DFT results

* near-interface arsenic vacancy in the HfO2/Ga-terminated GaAs(001) stack, site 4.7 Å inside GaAs from interface 1, where the upper (001) face of GaAs, terminated by cations, meets HfO2, with 4 Ga nearest neighbours: HISS (remark: one site in one model; the defect moves or rebonds away from this site; not converged with the cell's size; the same calculation in HSE06 missed its lab check) effective correlation energy U (charge -1) 0.56 eV, effective correlation energy U (charge -2) -0.62 eV